Si22C22O33H66 supercell representing low-k OSG (SiCOH) with one terminal methyl per Si, reaction Si-O + H2 → Si-H + H-O of one molecule with one Si-O bond, attack at the Si of one SiO3C1 unit, 1.63 Å bond taken as typical, leaving O shared by 2 Si with a bridging angle of 148° by rev-vdW-DF2 on r2SCAN+rVV10 geometries (remark: barely checked against measurements; the glass is a bond-switching model; probably about 0.2 eV too low, to judge by coupled cluster on molecules) => barrier height ΔE‡ relative to the infinitely separated molecule and glass 2.60 eV, activation energy relative to the molecule's lowest-energy state next to the bond 2.56 eV
clean Ru(0001) surface, reaction [C2H3O2]* + Ru(cymene)(chd) → [C2H3O2]Ru(cymene)* + chd (Ru(cymene)(chd) = (1,3-cyclohexadiene)(p-cymene)ruthenium) at a full inhibitor layer of acetic acid (bound by AcOH → C2H3O2* + ½ H2; 7.6 per nm²), 1.57 nm² of surface per supercell by optB88-vdW//r2SCAN+rVV10 (remark: not checked against measurements; from a constrained structure, not a true saddle; the constraint may raise the top) => ETS relative to the separated reactants 2.31 eV, ΔE‡ (from the adsorbed state) 3.06 eV
SnF4(001), ligand transfer F* + Al(CH3)3 → CH3* + AlF(CH3)2, which hands CH3 to a top Sn atom (originally bonded to 6 F), periodic surface cell, 1.65 nm² in area by HSE06-D3(BJ)//r2SCAN+rVV10 (remark: r2SCAN+rVV10 missed its lab check on barriers; a higher saddle may lie on the way; a lower path may exist) => transition state energy with respect to the separated reactants -0.24 eV, barrier for the reverse step, starting from the adsorbed products 2.75 eV, maximum energy climb along the path through desorption, from any state to a later one 0.91 eV
Cu2O(100) slab with 5.6 bridge-bonded OH per nm² (native Cu oxide model), reaction Ru(EtCp)2 → C14H17Ru* + H* (by C-H scission, and then H2O leaves to the gas; Ru(EtCp)2 = bis(ethylcyclopentadienyl)ruthenium) at a full inhibitor layer of acetic acid (bound by AcOH + OH* → C2H3O2* + H2O; 5.6 per nm²), less one molecule per cell,, 1.43 nm² of surface per supercell by optB88-vdW//r2SCAN+rVV10 (remark: not checked against measurements) => ETS relative to the separated reactants 1.05 eV, ΔE‡ (from the adsorbed state) 1.99 eV, transition-state energy difference between the inhibited and uninhibited surfaces (inhibited − uninhibited, each at its best site) 0.56 eV, reaction energy with the products still adsorbed, referenced to the separated reactants 0.46 eV, ΔEr for non-interacting reactants going to non-interacting products 1.46 eV
a-Si3N4 with 4.3 NH2/nm² and 4.3 NH/nm², reaction [C6H4N3]* + HfCp(NMe2)3 → NMe2* + [C6H4N3]Hf(C5H5)(NMe2)2 (HfCp(NMe2)3 = (cyclopentadienyl)tris(dimethylamido)hafnium) at a full inhibitor layer of benzotriazole (bound by benzotriazole + NH2* → C6H4N3* + NH3; 3.4 per nm²), less one molecule per cell,, 1.16 nm² of surface per supercell by ωB97M-V//r2SCAN+rVV10 (remark: not checked against measurements; its edge-sharing tetrahedra may be unusually reactive; one patch of a glass that a learned potential made; the slab has a lower form) => ETS relative to the separated reactants 1.05 eV, ΔE‡ (from the adsorbed state) 2.26 eV, reaction energy with the products still adsorbed, referenced to the separated reactants -2.06 eV, ΔEr for non-interacting reactants going to non-interacting products -0.81 eV
clean W(110) surface, reaction Hf(NMe2)4 → Hf(NMe2)3* + NMe2* (Hf(NMe2)4 = tetrakis(dimethylamido)hafnium) at a full inhibitor layer of pyrrole (bound by pyrrole → C4H4N* + ½ H2; 4.7 per nm²), 1.48 nm² of surface per supercell by rev-vdW-DF2//r2SCAN+rVV10 (remark: not checked against measurements; from a constrained structure, not a true saddle) => ETS relative to the separated reactants 4.02 eV, ΔE‡ (from the adsorbed state) 4.93 eV, transition-state energy difference between the inhibited and uninhibited surfaces (inhibited − uninhibited, each at its best site) 7.03 eV
amorphous InGaZnO4 with 6.9 OH per nm², reaction O-[C3H9Si]* + HfCl4 → O-HfCl3* + [C3H9Si]Cl at a full inhibitor layer of (dimethylamino)trimethylsilane (bound by SiMe3(NMe2) + H* → SiC3H9* + C2H7N; 3.4 per nm²), less one molecule per cell,, 1.16 nm² cell by ωB97M-V//r2SCAN+rVV10 (remark: not checked against measurements; one patch of a glass that a learned potential made; the slab has a lower form) => ETS relative to the separated reactants 0.35 eV, ΔE‡ (from the adsorbed state) 0.91 eV, reaction energy with the products still adsorbed, referenced to the separated reactants -1.18 eV
amorphous TiO2 with 4.1 OH per nm², reaction O-H* + MoCl5 → O-MoCl4* + HCl at a full inhibitor layer of 3-hexyne (bound by hexyne + H* → C6H11*; 2.7 per nm²), 1.46 nm² cell by HSE06-D3(BJ)//r2SCAN+rVV10 (remark: not checked against measurements; from a constrained structure, not a true saddle; one patch of a glass that a learned potential made) => ETS relative to the separated reactants -0.59 eV, ΔE‡ (from the adsorbed state) 0.71 eV, transition-state energy difference between the inhibited and uninhibited surfaces (inhibited − uninhibited, each at its best site) 0.53 eV
a-HfO2 with a surface OH coverage of 6.7 per nm², reaction [C2H5S]* + HfCl4 → Cl* + [C2H5S]HfCl3 at a full inhibitor layer of ethanethiol (bound by EtSH + OH* → C2H5S* + H2O; 3.3 per nm²), 1.19 nm² of surface per supercell by rev-vdW-DF2//r2SCAN+rVV10 (remark: not checked against measurements; from a constrained structure, not a true saddle; one patch of a glass that a learned potential made; the constraint may raise the top; the products lie above the transition state) => ETS relative to the separated reactants -0.35 eV
amorphous-phase Al2SiO5, reaction Si-O + NH3 → Si-NH2 + H-O of one molecule with one Si-O bond, at a representative 1.66 Å Si–O bond, with the attacked Si coordinated by 4 O, and the leaving O by 1 Si and 2 Al at 106° and 116° to that bond by rev-vdW-DF2 on r2SCAN+rVV10 geometries (remark: barely checked against measurements; a learned potential made the glass; other bonds change too; probably about 0.2 eV too low, to judge by coupled cluster on molecules; the search is unsure in glasses with a metal; the attacked bond doesn't fully break) => barrier height ΔE‡ relative to the infinitely separated molecule and glass 2.11 eV
model native oxide of W: a-WO3, 4.1 OH nm⁻², reaction O-[C3H9Si]* + MoCl5 → O-MoCl4* + [C3H9Si]Cl at a full inhibitor layer of (dimethylamino)trimethylsilane (bound by SiMe3(NMe2) + H* → SiC3H9* + C2H7N; 2.7 per nm²), less one molecule per cell,, 1.46 nm² of surface per supercell by HSE06-D3(BJ)//r2SCAN+rVV10 (remark: not checked against measurements; an unconfirmed saddle; one patch of a glass that a learned potential made) => ETS relative to the separated reactants 2.21 eV, ΔE‡ (from the adsorbed state) 3.22 eV
clean NiSi(010) (Pnma setting, b the shortest axis), reaction RuO4 → RuO3* + O*, 1.13 nm² of surface per supercell by rev-vdW-DF2//r2SCAN+rVV10 (remark: r2SCAN+rVV10 missed its lab check on barriers; a higher saddle may lie on the way; a structure isn't fully relaxed; other bonds change too; the slab has a lower form) => ETS relative to the separated reactants -6.78 eV, max ΔE‡ from a minimum on the path 0.02 eV